DFT-r2SCAN predicts that Sn3C5 (P-43m, No. 215) has a volume of 13.0 Å³ per atom.